Formula, Space group, System, Theory, Remark, Result
InAs (indium arsenide), -, Ptᵢ defect, DD-RSH-CAM, a lower state may be missing; this method missed its lab check on levels, "ZPL energy for electron capture by the +1 charge state 0.27 eV; relaxation energy for electron capture in charge state +1 0.15 eV; mean energy of the phonons coupled to electron capture by a center of charge +1 19 meV; Huang–Rhys factor (lower bound) for electron capture in the +1 charge state 7.9; classical NMP barrier (e⁻ capture, initial charge state +1) 0.03 eV"
amorphous InGaZnO4 of low density (5.53 g/cm³), -, "In atom (bonded to 4 O; 3.80 Å from the defect) at interstitial H (charge +1; as a hydroxyl; nearest metals Ga at 2.4 Å, Ga at 2.5 Å, In at 2.7 Å, Ga at 2.8 Å and In at 3.5 Å)", r2SCAN meta-GGA, "such values missed their lab check, which had only other elements; a learned potential made the glass", ¹¹⁵In NQCC (C_Q) 140 MHz; η (EFG) 0.51
Cd₃Y, No. 225, r2SCAN-relaxed structure, r2SCAN with spin–orbit coupling + Boltzmann transport with a constant mean free path, the same calculation in r2SCAN missed its lab check, Hall carrier concentration n_H at 295 K (from the magnitude of the mean R_H) 1.45 ×10²² cm⁻³; μ_H/λ at 295 K (mean free path λ in nm) 2.77 cm²/Vs
monoclinic zirconium dioxide, -, "Ge_Zr–V_O, charge +2, on the O site with 3 Zr at 2.05 to 2.16 Å, atom: Zr with 6 O at 2.03 to 2.24 Å, 2.2 Å from the defect", r2SCAN ΔSCF, "such values missed their lab check, which had only other elements", "binding-energy shift of the Zr 3d photoemission peak from its position in the defect-free material 0.59 eV; initial-state component of the zirconium 3d XPS chemical shift, referenced to the defect-free host 0.59 eV; screening contribution to the Zr 3d binding-energy shift with respect to the pristine crystal 0.00 eV"
the gas-phase dissociative electron attachment e⁻ + SiMe(NHMe) → SiMe + NHMe⁻, -, -, PBE0-D3(BJ)//ωB97X-D3(BJ), not checked against measurements, 0 K thermochemical threshold energy 3.89 eV
a regular O atom near the interface of amorphous HfO2 on amorphous In2O3, -, "2.6 Å into the amorphous In2O3 from interface 2, total charge +1, reaction: O-H → H on another O, sought towards the channel's middle", HSE06 hybrid DFT, one path at one site in one model; an end point may not be fully relaxed; may include a change elsewhere in the stack; not checked against measurements, activation barrier in the forward direction 0.09 eV
gas-phase reaction Hf(N(CH3)2)4 → Hf(N(CH3)2)3(CH3N) + CH3, -, -, a collision-limit estimate on ωB97M(2)//PBE0-D3(BJ) with Lindemann falloff, not checked against measurements, "lg(k_upper / s⁻¹) at 300 °C, 100 Pa of N₂ -12.9"
atomic H adsorbed on bare Ti(0001), -, coverage 0.84 per nm², vdW-DF2, -, shortest H-Ti bond length between adsorbate and surface 2.01 Å
Al4Ca, I4/mmm, "randomly placed Ca atoms on Al sites, 6.0 per 100 lattice sites, or 8% of the Al sites, atoms at rest, averaged over directions", PBEsol + Kubo-Greenwood, not checked against measurements; the lattice partly rebuilt itself on relaxing, ρ_res 136 μΩ·cm; residual resistivity per unit defect concentration 23 μΩ cm per % of sites
bare monoclinic HfO2(-111), -, "ordered monolayer of the thiol C11H22S (R-SH → RS* + H*, R = undec-10-enyl, H* on a surface anion)", BEEF-vdW on rev-vdW-DF2 geometries, "not checked against measurements; a small difference, which magnifies errors; at one density or more, protons moved, so the layer isn't quite the equation's product", differential reaction energy per molecule from 2.29 to 4.58 molecules/nm² (negative = favorable) -0.6 eV
Si (silicon), -, "Se_Si–Clᵢ, charge +1, atom: Se with 6 Si at 2.40 to 2.98 Å and 1 Cl at 2.69 Å, part of the defect", r2SCAN ΔSCF, "such values missed their lab check, which had only other elements; one k-point can split like atoms by about 0.3 eV; less sure, as charge may have moved towards the hole", Se 3d binding energy minus that of selenium substituting for silicon in charge state 0 0.03 eV; final-state contribution to the Se 3d core-level shift relative to Se on the Si site in charge state 0 0.09 eV
FeSi-type RuSi, P213, interstitial Al, DD-RSH-CAM, "an unsure finite-size correction; a lower state may be missing; spin-orbit coupling matters here, and is left out; a charge may not be stable; this method missed its lab check", trap level E_t − E_v (3+/2+) 0.12 eV; trap depth E_c − E_t (3+/2+) 0.34 eV
an isolated pair of neutral V and Kr atoms, -, "lowest electronic state found, positive if the Kr end is positive", scalar-relativistic r2SCAN, -, permanent dipole moment (PDM) at R = 2 Å 1.47 D; permanent dipole moment (PDM) at R = 2.2 Å 1.89 D; permanent dipole moment (PDM) at R = 2.4 Å 2.03 D; permanent dipole moment (PDM) at R = 2.6 Å 1.93 D; permanent dipole moment (PDM) at R = 2.8 Å 1.67 D; permanent dipole moment (PDM) at R = 3 Å 1.35 D
"1,3-dimethylimidazol-2-ylidene adsorbed on amorphous SiO2 with 4.1 OH per nm²", -, "coverage 0.69 per nm², reacted: C5H9N2 (with H from the surface, unbound)", r2SCAN+rVV10, "this method missed its lab check; one small patch, and a learned potential made the glass; the surface is metastable, as it has a lower form; other products may be lower", "reactive chemisorption energy, gas-phase reference (negative = exothermic) -2.22 eV"
"(Al, Cl) co-doped rutile TiO₂ with 1 Al replacing Ti and 1 Cl replacing O in 16 formula units", -, "energetically most favorable arrangement found, stress-free monoclinic cell (Cm), referred to ideal rutile axes with a ≤ b", DFT-LDA, not checked against measurements; the rutile cell can't hold a distortion that may lower it; undoped rutile TiO2 comes out much too soft; includes local shifts around the defects, average polar shift of Ti in the a direction 0.012 Å; mean polar displacement Δ_Ti along b 0.012 Å; mean Ti polar displacement ⟨u_c⟩ 0.023 Å
Fe (iron), No. 229, "Nᵢ defect, ferromagnetic host, exposed to NH₃ and H₂ at 1 bar each, provided no compound precipitates", r2SCAN on rescaled RPBE geometries, the same calculation in RPBE missed its lab check on heats of solution; this functional tends to overestimate metals' moments, log₁₀ solubility of N (N/host atomic ratio) at 100 °C -3.0
Si–F bond cleavage in Si(OH)₃-F by NH₃ in aqueous solution, -, "3 extra explicit H2O, [etchant] = 1 M, associative pathway", PBE0-D3(BJ)/SMD//B3LYP-D4, this method missed its lab check; the change with temperature is unreliable, lg(k/s⁻¹) per bond from Eyring theory at 80 °C and c(etchant) = 1 mol/L 0.9
pristine Cu(111), -, "tricarbonyl(trimethylenemethane)ruthenium adsorbed on a full inhibitor layer of benzotriazole (bound by benzotriazole → C6H4N3* + ½ H2; 4.7 per nm²), cell footprint 1.48 nm²", optB88-vdW//r2SCAN+rVV10, not checked against measurements, "molecular E_ads, negative for exothermic adsorption -0.56 eV"
decomposition of adsorbed Zn(acac) to adsorbed Zn and adsorbed acac on the (111) surface of nickel, -, acac: acetylacetonate, rev-vdW-DF2, this method puts whole depositions too far uphill, reaction energy with each species adsorbed separately 0.05 eV
rupture of the Si–O bond of Si(OSiH₃)₂(NH₂)-OSiH₃ (a model cluster for silicon oxynitride) by a water molecule with the aid of H₃PO₄ in aqueous solution, -, "3 extra explicit H2O, [etchant] = 1 M, associative pathway", PBE0-D3(BJ)/SMD//B3LYP-D4, this method missed its lab check; the change with temperature is unreliable, lg(k/s⁻¹) per bond from Eyring theory at 80 °C and c(etchant) = 1 mol/L 6.2; lg(k/s⁻¹) per bond from Eyring theory at 160 °C and c(etchant) = 1 mol/L 5.4
three-layer WS₂/MoS₂/WS₂ vdW heterostack with stacking order AbA-BcB-CaC (lowest layer first), -, "bottom-up stacking notation, uppercase anions, strained into a commensurate 1×1 cell", optB86b-vdW, not checked against measurements, a-axis lattice constant 3.166 Å; interlayer binding energy per van der Waals gap 25.13 meV/Å^2; potential step (top vacuum minus bottom vacuum) -116.5 mV; 2D sheet polarization normal to the plane (positive toward the top) -1.032 pC/m
the reaction Al(CH3)(Cp)* → Al(CH3)* + (Cp)* on Al/Co-terminated CoAl(110), -, -, r2SCAN+rVV10//rev-vdW-DF2, the same calculation in rev-vdW-DF2 missed its lab check; the energy of spin polarization is rev-vdW-DF2's; the slab's lower magnetic state isn't used, activation energy (E_a) relative to the adsorbed reactant state 0.62 eV
Ru(0001)-(2×2) with 0.25 ML of O in hcp sites, -, "surface Ru atom (bonded to O and 9 Ru, and to Cl of the adsorbate; 1.1 Å below the adsorbate-free surface's top heavy atom; one of 5 alike) beside reacted Cl2 (split into 2 × Cl (on Ru)), θ = 0.99 nm⁻²", r2SCAN ΔSCF on r2SCAN+rVV10 geometries, other products may be lower, "Ru 3d5/2 XPS peak position on a Fermi-referenced binding-energy scale calibrated with one measured line 280.23 eV; ΔBE(Ru 3d5/2) vs. the substrate peak 0.23 eV; Ru 3d5/2 XPS shift due to initial-state effects, measured from the substrate's own peak 0.28 eV; Ru 3d5/2 core-level shift from the substrate line (final-state part only) -0.05 eV"
aqueous cleavage of the Si-O bond of Si(OSi(OH)3)F2-OSi(OH)3 (a cluster model of SiO2) by water, -, "associative route in pure H₂O, 3 explicit waters in addition to the reactants", ωB97M-V/SMD//B3LYP-D4, "this method missed its lab check; in ωB97M-V/SMD it lies below a neighboring minimum, so is no barrier from that side", "ΔG‡(TS2, H transfer) measured from the separated reactants at 25 °C 24.9 kJ/mol"